Calculated properties

## tetragonal MgRuN<sub>2</sub> (space group I-42d)
HSE06 results
theoretical electronic band gap: 0.00 eV

## monoclinic GdSb<sub>8</sub>(BF<sub>3</sub>)<sub>2</sub>(BF<sub>4</sub>)<sub>5</sub>F<sub>38</sub> (space group Cm)
HSE06 results
theoretical electronic band gap: 6.24 eV

## hexagonal Sr<sub>2</sub>PtO<sub>4</sub> (space group P-62m)
HSE06 results
theoretical electronic band gap: 2.41 eV

## ReSi3P3 (space group Pm)
r²SCAN results
theoretical electronic band gap: 0.24 eV

## Mn3(AsO4)2 (space group P4332)
HSE06 results
theoretical electronic band gap: 3.06 eV

## tetragonal NaZn<sub>6</sub>Al<sub>17</sub>Te<sub>32</sub> (space group P-4)
HSE06 results
theoretical electronic band gap: 2.43 eV

## orthorhombic Li<sub>2</sub>Nd<sub>2</sub>Si<sub>3</sub> (space group Cmcm)
r²SCAN results
remark: 4f levels left out
theoretical electronic band gap: 0.00 eV

## cubic CuAt (space group F-43m)
HSE06 results
theoretical electronic band gap: 1.35 eV

## orthorhombic MnO<sub>2</sub> (space group Pnma)
r2SCAN+rVV10 results
theoretical electronic band gap: 0.80 eV
measured: MnO2 (phase not stated): band gap = 0.25 eV

## monoclinic Ba<sub>2</sub>YMoO<sub>6</sub> (space group C2/m)
r2SCAN+U results
theoretical electronic band gap: 0.91 eV

## monoclinic ordered Zn<sub>2</sub>Ga<sub>0.5</sub>Al<sub>0.5</sub>AsSe<sub>2</sub> (space group C2)
G0W0 with spin-orbit coupling results
theoretical electronic band gap: 2.38 eV

## triclinic K<sub>2</sub>NaSrCaY<sub>3</sub>Mn<sub>4</sub>O<sub>16</sub> (space group P1)
HSE06 results
theoretical electronic band gap: 1.69 eV

## rhombohedral MgNiF<sub>6</sub> (space group R-3)
r2SCAN+rVV10 results
theoretical electronic band gap: 2.15 eV

## monoclinic Rb<sub>2</sub>Ge<sub>2</sub>S<sub>5</sub> (space group C2/c)
DD-RSH-CAM with spin-orbit coupling results
theoretical electronic band gap: 4.78 eV

## rhombohedral ScInTe<sub>2</sub> (space group R-3m)
r²SCAN results
theoretical electronic band gap: 0.00 eV

## Rb4PbSnGe2 (space group I-4)
HSE06 results
theoretical electronic band gap: 1.29 eV